Q: What does PBEsol on r2SCAN+rVV10 geometries give for a free film of α-PbO2-type (Pbcn) TiO2 (with water at a chemical potential of -1.5 eV from a free molecule's energy at 0 K, from bulk and surface energies alone) (remark: the same calculation in r2SCAN+rVV10 missed its lab check; probably wrong, as the bulk phases come out in the wrong order)?
A: The thickness above which it is more stable than the rutile (P42/mnm) phase (at that phase's density) is 8.0 nm.